First-principles data

Within r²SCAN, AlCo$_4$Ge$_3$ (space group R3) is found to have a mass per unit volume of 8.22 g/cc, an E$_{compound}$ − E$_{competing}$ phases of 54 meV/atom, a crystal binding energy relative to isolated atoms of 4.43 eV per atom and a DOS(E$_F$) of 0.20 per eV per atom.

Ag$_8$Se (space group Cmmm) was studied in r²SCAN, where its mass per unit volume equals 9.29 g/cc, its E$_{compound}$ − E$_{competing}$ phases equals 32 meV/atom, its crystal binding energy relative to isolated atoms equals 2.84 eV per atom and its DOS(E$_F$) equals 0.22 per eV per atom.

Within r²SCAN, cation-ordered wurtzite N$_4$WZn$_3$ is found to have a mass per unit volume of 7.43 g/cc, an E$_{compound}$ − E$_{competing}$ phases of -188 meV/atom and a crystal binding energy relative to isolated atoms of 4.36 eV per atom.

Ga$_3$Mn$_2$ (space group P4/m) was studied in r²SCAN, where its mass per unit volume equals 7.33 g/cc, its E$_{compound}$ − E$_{competing}$ phases equals 29 meV/atom, its crystal binding energy relative to isolated atoms equals 3.17 eV per atom and its DOS(E$_F$) equals 0.30 per eV per atom.

Within r2SCAN+rVV10, bismuth oxysulfide (space group Pnnm) is found to have a mass per unit volume of 9.09 g/cc, an E$_{compound}$ − E$_{competing}$ phases of -45 meV/atom and a crystal binding energy relative to isolated atoms of 3.89 eV per atom.

Co$_2$YZn$_{10}$ (space group Fmmm) was studied in r²SCAN, where its mass per unit volume equals 7.57 g/cc, its E$_{compound}$ − E$_{competing}$ phases equals 30 meV/atom, its crystal binding energy relative to isolated atoms equals 2.37 eV per atom and its DOS(E$_F$) equals 0.32 per eV per atom.

Ba3SrN2F2 (space group Cm) was studied in r²SCAN, where its mass per unit volume equals 5.37 g/cc, its E$_{compound}$ − E$_{competing}$ phases equals 3 meV/atom and its crystal binding energy relative to isolated atoms equals 4.39 eV per atom.

Within r²SCAN, TlO(OH) (space group Pmn21) is found to have a mass per unit volume of 8.72 g/cc, an E$_{compound}$ − E$_{competing}$ phases of 0 meV/atom and a crystal binding energy relative to isolated atoms of 3.41 eV per atom.

Within r2SCAN+rVV10, kagome Fe3Sn2 (space group R-3m) is found to have a mass per unit volume of 8.34 g/cc, an E$_{compound}$ − E$_{competing}$ phases of 42 meV/atom, a crystal binding energy relative to isolated atoms of 4.30 eV per atom and a DOS(E$_F$) of 0.57 per eV per atom.

AsCaP$_2$ (space group P$\bar{1}$) was studied in r²SCAN, where its mass per unit volume equals 3.45 g/cc, its E$_{compound}$ − E$_{competing}$ phases equals 9 meV/atom and its crystal binding energy relative to isolated atoms equals 3.65 eV per atom.

Mg2Ni6B (space group Fm-3m) was studied in r²SCAN, where its mass per unit volume equals 6.79 g/cc, its E$_{compound}$ − E$_{competing}$ phases equals 8 meV/atom, its crystal binding energy relative to isolated atoms equals 4.40 eV per atom and its DOS(E$_F$) equals 0.78 per eV per atom.

Ba$_3$O$_6$V (space group Cmc2$_1$) was studied in r2SCAN+U, where its mass per unit volume equals 4.69 g/cc and its E$_{compound}$ − E$_{competing}$ phases equals 99 meV/atom.

nickel nitride (space group Pm$\bar{3}$m) was studied in r²SCAN, where its mass per unit volume equals 6.51 g/cc, its E$_{compound}$ − E$_{competing}$ phases equals 241 meV/atom, its crystal binding energy relative to isolated atoms equals 4.45 eV per atom and its DOS(E$_F$) equals 0.87 per eV per atom. Experimentally, Ni3N (P6322) has a density of 7.916 g/cm³ (X-ray density).

BPt$_2$Y (space group P6$_2$22) was studied in r²SCAN, where its mass per unit volume equals 12.49 g/cc, its E$_{compound}$ − E$_{competing}$ phases equals -84 meV/atom, its crystal binding energy relative to isolated atoms equals 6.50 eV per atom and its DOS(E$_F$) equals 0.20 per eV per atom.

Al$_2$MgN$_4$Si (space group I$\bar{4}$2m) was studied in r2SCAN+rVV10, where its mass per unit volume equals 3.22 g/cc, its E$_{compound}$ − E$_{competing}$ phases equals 42 meV/atom and its crystal binding energy relative to isolated atoms equals 5.67 eV per atom.

Within GGA-PBEsol, CsCl-type AlSc is found to have a mass per unit volume of 3.19 g/cc, an E$_{compound}$ − E$_{competing}$ phases of -44 meV/atom and a DOS(E$_F$) of 0.38 per eV per atom.

Within r2SCAN+D4, C4H2ON3ClF6 (space group P21/c) is found to have a mass per unit volume of 1.85 g/cc and an E$_{compound}$ − E$_{competing}$ phases of 93 meV/atom.

Ni$_4$O$_{12}$P$_3$ (space group I$\bar{4}$2d) was studied in r2SCAN+U, where its mass per unit volume equals 4.45 g/cc, its E$_{compound}$ − E$_{competing}$ phases equals 42 meV/atom and its DOS(E$_F$) equals 0.36 per eV per atom.

Within revTPSS, MnRh$_3$ (space group Pm$\bar{3}$m) is found to have a mass per unit volume of 11.35 g/cc and a DOS(E$_F$) of 1.09 per eV per atom.

Within r²SCAN, Mn2Fe3Al4 (space group C2/m) is found to have a mass per unit volume of 5.52 g/cc, an E$_{compound}$ − E$_{competing}$ phases of 104 meV/atom, a crystal binding energy relative to isolated atoms of 4.04 eV per atom and a DOS(E$_F$) of 0.49 per eV per atom.

Within r²SCAN, O$_8$Sr$_6$Zr (space group Fm$\bar{3}$m) is found to have a mass per unit volume of 4.74 g/cc, an E$_{compound}$ − E$_{competing}$ phases of 19 meV/atom and a crystal binding energy relative to isolated atoms of 5.76 eV per atom.

CrGeNb (space group P$\bar{6}$2m) (spin-unpolarized) was studied in r²SCAN, where its mass per unit volume equals 8.26 g/cc, its crystal binding energy relative to isolated atoms equals 4.82 eV per atom and its DOS(E$_F$) equals 0.541 per eV per atom.

Re$_2$Ti (space group I4/mmm) was studied in r²SCAN, where its mass per unit volume equals 15.63 g/cc, its E$_{compound}$ − E$_{competing}$ phases equals 14 meV/atom, its crystal binding energy relative to isolated atoms equals 6.98 eV per atom and its DOS(E$_F$) equals 0.51 per eV per atom.

Ba$_3$I$_2$S$_4$ (space group C2/m) was studied in r2SCAN+rVV10, where its mass per unit volume equals 4.10 g/cc, its E$_{compound}$ − E$_{competing}$ phases equals 78 meV/atom and its crystal binding energy relative to isolated atoms equals 4.21 eV per atom.

Within r²SCAN, PScTi (space group P4/nmm) is found to have a mass per unit volume of 4.12 g/cc, an E$_{compound}$ − E$_{competing}$ phases of -40 meV/atom, a crystal binding energy relative to isolated atoms of 5.28 eV per atom and a DOS(E$_F$) of 0.65 per eV per atom.

Within r²SCAN, GeV$_7$ (space group Pm$\bar{3}$) is found to have a mass per unit volume of 6.69 g/cc, an E$_{compound}$ − E$_{competing}$ phases of -13 meV/atom, a crystal binding energy relative to isolated atoms of 4.78 eV per atom and a DOS(E$_F$) of 0.88 per eV per atom.

Within r²SCAN, CrB-type tantalum monoboride is found to have a mass per unit volume of 14.18 g/cc, an E$_{compound}$ − E$_{competing}$ phases of -69 meV/atom, a crystal binding energy relative to isolated atoms of 7.96 eV per atom and a DOS(E$_F$) of 0.20 per eV per atom. As measured, it has a density of 14.2 g/cm³ (orthorhombic, 298 K).

cubic indium phosphide (space group F$\bar{4}$3m) was studied in r2SCAN+rVV10, where its mass per unit volume equals 4.75 g/cc, its E$_{compound}$ − E$_{competing}$ phases equals -251 meV/atom and its crystal binding energy relative to isolated atoms equals 3.45 eV per atom. Experimentally, it has a density of 4.81 g/cm³ and a cohesive energy of 3.48 eV per atom.

Within r²SCAN, CrTe$_5$ (space group P2/m) is found to have a mass per unit volume of 6.33 g/cc, an E$_{compound}$ − E$_{competing}$ phases of 64 meV/atom, a crystal binding energy relative to isolated atoms of 2.60 eV per atom and a DOS(E$_F$) of 0.24 per eV per atom.

Within r²SCAN, Al$_4$Fe$_3$Mn (space group P4/mmm) (spin-unpolarized) is found to have a mass per unit volume of 5.90 g/cc, a crystal binding energy relative to isolated atoms of 3.96 eV per atom and a DOS(E$_F$) of 1.428 per eV per atom.

Within r²SCAN, CoFe$_4$ (space group I4/m) is found to have a mass per unit volume of 8.12 g/cc, an E$_{compound}$ − E$_{competing}$ phases of -1 meV/atom, a crystal binding energy relative to isolated atoms of 4.78 eV per atom and a DOS(E$_F$) of 0.46 per eV per atom.

Within r2SCAN+rVV10, TeF6 (space group Pnma) is found to have a mass per unit volume of 4.17 g/cc, an E$_{compound}$ − E$_{competing}$ phases of -575 meV/atom and a crystal binding energy relative to isolated atoms of 3.34 eV per atom. Experimentally, TeF6 (phase not stated) has a density of 4.009 g/cm³ (82 K, solid at -191 C).